Calculated properties

DD-PBE0 on HSE06 geometries run on bixbyite In2O3 (space group Ia-3), Ga on In's site next to N on O's site, charge 0, spin 1/2, on the In site with 6 O at a mean 2.19 Å, about C1 symmetry, nucleus: In with 5 O at 2.17 to 2.21 Å and 1 N at 2.25 Å, 2.25 Å from the atom with the most spin (remark: the isotropic part lacks core polarization) finished: ¹¹⁵In isotropic hyperfine constant = -146 MHz, axial component of the ¹¹⁵In hyperfine tensor, (A∥ − a_iso)/2 = 2.62 MHz
r2SCAN on HSE06 geometries run on zinc-blende InP (space group F-43m), S on P's site next to a vacancy of P, charge +1, spin 1/2, about C1 symmetry, nucleus: In with 3 P at 2.56 to 2.60 Å and 1 In at 3.22 Å, with the most spin (remark: this charge is never the stable one; the isotropic part lacks core polarization; in a test radical the isotropic part was over 25% off the all-electron value) finished: ¹¹⁵In isotropic hyperfine constant = 1888 MHz, axial component of the ¹¹⁵In hyperfine tensor, (A∥ − a_iso)/2 = 89.0 MHz
DD-PBE0 on HSE06 geometries run on InGaZnO4 (space group P2/m), Li on Zn's site next to interstitial F, Ga and Zn ordered in rows, charge +1, spin 3/2, about C1 symmetry, nucleus: In with 6 O at 2.15 to 2.25 Å, 5.08 Å from the atom with the most spin (remark: the isotropic part lacks core polarization) finished: ¹¹⁵In isotropic hyperfine constant = -4.09 MHz, axial component of the ¹¹⁵In hyperfine tensor, (A∥ − a_iso)/2 = 0.09 MHz
DD-PBE0 on HSE06 geometries run on rutile SnO2, indium-indium pair (In_Sn–In_Sn), charge 0, spin 1, about Cs symmetry, nucleus: In with 6 O at 2.07 to 2.23 Å, part of the defect, 2.23 Å from the atom with the most spin (remark: the isotropic part lacks core polarization) finished: ¹¹⁵In isotropic hyperfine constant = -30.5 MHz, axial component of the ¹¹⁵In hyperfine tensor, (A∥ − a_iso)/2 = -0.74 MHz
PBEsol on HSE06 geometries run on diamond cubic Si, carbon-indium pair (C_Si–In_Si), charge 0, spin 1/2, about Cs symmetry, nucleus: In with 1 C at 2.31 Å and 3 Si at 2.56 to 2.61 Å, part of the defect, 2.61 Å from the atom with the most spin (remark: the cell is far too small for this state; the isotropic part lacks core polarization) finished: ¹¹⁵In isotropic hyperfine constant = -24.6 MHz, axial component of the ¹¹⁵In hyperfine tensor, (A∥ − a_iso)/2 = 23.9 MHz
r2SCAN on HSE06 geometries run on β-Ga2O3 (space group C2/m), Fe on Ga's site next to In on Ga's site, charge 0, spin 5/2, on the Ga site with 6 O at a mean 2.00 Å and the Ga site with 6 O at a mean 2.00 Å, about C1 symmetry, nucleus: In with 6 O at 2.08 to 2.19 Å, part of the defect, 3.1 Å from the atom with the most spin (remark: the isotropic part lacks core polarization) finished: ¹¹⁵In isotropic hyperfine constant = 8.21 MHz, axial component of the ¹¹⁵In hyperfine tensor, (A∥ − a_iso)/2 = 0.62 MHz